Calculated properties

Task: estimate the r2SCAN result for LaAuGa intermetallic in No. 187.
Answer: L* 76, CIELAB red-green coordinate a* -1, color parameter b* 2 and chroma (C*$_{ab}$) 2

Q: What does r2SCAN give for the lanthanum nickel antimonide LaNiSb in No. 187?
A: The L* is 69, the CIELAB red-green coordinate a* is -1, the color parameter b* is 5 and the chroma (C*$_{ab}$) is 6.